Computed values

- N on O's site in amorphous In-Ga oxide (In:Ga = 1:1), at an O site originally bonded to Ga at 1.84 Å, Ga at 1.85 Å, In at 2.18 Å: HSE06 hybrid DFT (remark: a learned potential made the glass; not checked against measurements, and a related check on crystals missed; a single hole may be bound too weakly; one site in one model) donor level (+1/0) below Ec 1.55 eV, acceptor level (0/−1) below Ec 1.06 eV, donor level (+1/0) above Ev 1.00 eV, acceptor level (0/−1) above Ev 1.50 eV
- fluorine substituting for oxygen in amorphous indium gallium zinc oxide (In:Ga:Zn = 2:1:3), at an O site originally bonded to Zn at 1.85 Å, Zn at 2.10 Å, In at 2.15 Å: HISS (remark: a learned potential made the glass; not checked against measurements; one site in one model; includes a lasting rearrangement of the glass) transition level (+1/−1) below Ec -0.98 eV
- interstitial O in amorphous InGaZnO4 of low density (4.75 g/cm³), at a site where it rests at charge 0 as a peroxide ion, with O bonded to Ga at 1.86 Å, and O bonded to Zn at 1.97 Å, In at 2.14 Å: HSE06 (relaxed in HSE06) (remark: a learned potential made the glass; not checked against measurements, and a related check on crystals missed; the RPA puts such levels lower in energy; one site in one model) transition level (0/−2) below Ec 0.96 eV
- H_i in a-In-Ga-Zn-O (In:Ga:Zn = 5:1:6), 162-atom sample no. 7: DD-PBE0 (remark: a learned potential made the glass; not checked against measurements) conduction band minimum minus the (+1/-1) transition level from the lowest formation energy over sites in each charge state (only the hydride included for -1) -0.72 eV, depth of the thermodynamic transition level ε(+1/-1) below the CBM, using the most stable site for each charge -0.25 eV
- nitrogen substituting for oxygen in amorphous indium gallium zinc oxide (In:Ga:Zn = 4:1:1), at an O site originally bonded to In at 2.08 Å, In at 2.12 Å, In at 2.13 Å: HISS (remark: a learned potential made the glass; not checked against measurements, and a related check on crystals missed; one site in one model) transition level (+1/−1) below Ec 0.45 eV, transition level (+1/−1) above Ev 2.54 eV
- vacant O site in amorphous Ga–Zn oxide (Ga:Zn = 1:1), mean over 3 sites with 2 Ga + 2 Zn around the O site: HSE06 hybrid DFT (remark: a learned potential made the glass; not checked against measurements; the RPA puts such levels lower in energy) transition level (+2/0) below Ec 0.58 eV, energy of the conduction band minimum relative to the (+2/0) transition level, after any downhill hop at each charge 0.06 eV, depth of the +2/0 charge-transition level below the conduction-band minimum, same site for both charge states 0.58 eV
- a-In-Ga-O (In:Ga = 1:5) containing an O_i defect, at a site where it rests at charge 0 as a peroxide ion, with O bonded to Ga at 1.96 Å, Ga at 1.98 Å, and O bonded to In at 2.06 Å, In at 2.26 Å: HISS (remark: a learned potential made the glass; not checked against measurements, and a related check on crystals missed; one site in one model) transition level (0/−2) below Ec 1.89 eV, transition level (0/−2) above Ev 2.15 eV
- peroxide defect (q = +2) formed by hole self-trapping in amorphous In-Zn oxide with In:Zn = 1:3, on atoms within a few Å of an O site at the top of the valence band, originally bonded to Zn at 1.91 Å, Zn at 2.06 Å, Zn at 2.08 Å, In at 2.15 Å: HSE06 hybrid DFT (remark: a learned potential made the glass; not checked against measurements, and a related check on crystals missed; one site in one model) transition level (+2/0) below Ec 1.46 eV, transition level (+2/0) above Ev 0.61 eV
- an O vacancy in amorphous In-Zn oxide (In:Zn = 1:2), 156-atom sample no. 5: DD-PBE0 (remark: a learned potential made the glass; not checked against measurements) depth of the thermodynamic transition level ε(+2/0) below the CBM, using the most stable site for each charge 0.11 eV
- N_O defect in a-In-Zn-O (In/Zn = 1/1), at an O site originally bonded to Zn at 1.92 Å, Zn at 1.96 Å, Zn at 2.04 Å, In at 2.21 Å: HSE06 (relaxed in HSE06) (remark: a learned potential made the glass; not checked against measurements, and a related check on crystals missed; the RPA puts such levels lower in energy; one site in one model; includes a lasting rearrangement of the glass) transition level (+1/−1) below Ec 0.13 eV
- F_O defect in a-Ga-Zn-O (Ga/Zn = 1/5), at an O site originally bonded to Ga at 1.82 Å, Ga at 1.84 Å, Zn at 1.98 Å: r2SCAN meta-GGA (remark: a learned potential made the glass; not checked against measurements; one site in one model; the ion has left its site, so it's more like an interstitial near a neutral vacancy) transition level (+1/−1) below Ec -0.42 eV
- O_i in a-In-Ga-Zn-O (In:Ga:Zn = 1:4:1), at a site where it rests at charge 0 as a peroxide ion, with O bonded to Ga at 1.91 Å, Zn at 1.94 Å, and O bonded to Ga at 1.86 Å, In at 2.26 Å: HSE06 hybrid DFT (remark: a learned potential made the glass; not checked against measurements, and a related check on crystals missed; a single hole may be bound too weakly; one site in one model; includes a lasting rearrangement of the glass) acceptor level (0/−1) below Ec 0.73 eV, acceptor level (0/−1) above Ev 2.25 eV